Simulation summary

monoclinic InGaZnO4 [P2/m], nitrogen replacing oxygen, Ga and Zn ordered in rows, charge +1, spin 1, on the O site with 2 Ga and 2 Zn at a mean 1.99 Å, about Cs symmetry, nucleus: N with 1 Ga at 1.95 Å and 2 Zn at 2.04 to 2.05 Å, part of the defect and with the most spin
functional: DD-PBE0 on HSE06 geometries
remark: this charge is never the stable one
isotropic ¹⁴N hyperfine coupling a: 17.4 MHz
axial ¹⁴N hyperfine coupling b (A∥ = a + 2b): -18.6 MHz
quadrupole coupling eQVzz/h of ¹⁴N: -5.12 MHz
net spin on the atom (in its Voronoi cell): 1.504 electrons

α-Al2O3 [R-3c], interstitial tantalum
functional: HSE06
remark: the guest may have taken a host atom's site
distance from the Ta atom to its nearest neighbour, O (charge +5): 1.85 Å
distance from the Ta atom to its nearest neighbour, O (charge +4): 1.86 Å

NdLuO3 perovskite, Pnma structure fully optimized at 0 GPa, pseudocubic axes chosen so that a ≤ b ≤ c
functional: LDA
remark: the same calculation in r2SCAN+rVV10 missed its lab check
soft-mode frequency along a: 141 cm-1
soft-mode frequency along b: 141 cm-1
soft-mode frequency along c: 93 cm-1
soft-mode share of the ionic permittivity along a: 0.17
soft-mode share of the ionic permittivity along b: 0.17
soft-mode share of the ionic permittivity along c: 0.31

the gas-phase reaction SiEt(OMe)3 → SiEt(OMe)2 + OMe
functional: a collision-limit estimate on ωB97M-V//PBE0-D3(BJ)
remark: not checked against measurements
log10 of an upper bound on the high-pressure rate constant in s⁻¹ (200 °C): -37.0
log10 of an upper bound on the high-pressure rate constant in s⁻¹ (300 °C): -27.1
log10 of an upper bound on the high-pressure rate constant in s⁻¹ (400 °C): -20.2

the aqueous cleavage of the Si-O bond of SiF3-OPO(OH)2 (a cluster model of phosphosilicate glass) by F⁻, 3 further explicit waters, etchant at 1 mol/L, associative path
functional: r²SCAN-D4/SMD//B3LYP-D4
remark: this method missed its lab check; the change with temperature is unreliable
log10 of the Eyring rate per bond in s⁻¹ (80 °C, 1 mol/L of etchant): 8.4

Si–O bond cleavage by H2O in the zirconium silicate cluster Si(OH)3-OZr(OH)3 in aqueous solution, extra explicit H2O: 3, medium: pure water, mechanism: associative
functional: ωB97M-V/SMD//B3LYP-D4
remark: this method missed its lab check; the metal has fewer neighbors than in many solids, so may react far more easily than its film; the metal may hold too few waters; forms with a further bridge, which can be much lower, were left out
gas-phase electronic part of the Gibbs energy barrier at 25 °C: 87.5 kJ/mol
continuum solvation part of the Gibbs energy barrier at 25 °C: -15.2 kJ/mol
zero-point part of the Gibbs energy barrier at 25 °C: -1.8 kJ/mol
thermal enthalpy part of the Gibbs energy barrier at 25 °C: -6.0 kJ/mol
entropic (-TΔS) part of the Gibbs energy barrier at 25 °C: 13.2 kJ/mol

amorphous In-Ga-Zn oxide (In:Ga:Zn = 1:3:2), In atom (neighbours O at 2.04, 2.17, 2.25 and 2.40 Å; nearest metal Zn at 3.09 Å; 1.6 Å from the defect) with the most spin in its sphere at an O vacancy (charge +1; the missing O was bonded to 2 In and 1 Ga; nearest metals In at 1.6 Å, In at 2.3 Å, Ga at 2.8 Å, Zn at 3.3 Å and Ga at 3.4 Å)
functional: LAK on r²SCAN geometries
remark: a learned potential made the glass; this form is never the stable one in HSE06
net s spin on the atom (in its PAW sphere): 0.148 electrons
net p spin on the atom (in its PAW sphere): 0.099 electrons
net d spin on the atom (in its PAW sphere): -0.001 electrons

single Y atom on freestanding monolayer 1H-WS2 with one W and three adjacent S atoms removed from the upper face, adsorbed from above
functional: r²SCAN+rVV10
Bader charge of Y: 1.70 e
Hirshfeld moment of Y: 0.09 μB
net spin moment: 1 μB
shortest Y-S distance: 2.54 Å
shortest Y-W distance: 3.03 Å